DFT results

Compound	System	Method	Remark	Segregation energy from its most stable site in bulk Cu (negative if bound) (most stable site) [eV]
W at the Σ3(112)[1-10] symmetric tilt GB in fcc Cu	with 1.6 solute atoms per square nanometre	RPBE	the same calculation in r2SCAN missed its lab check	-0.15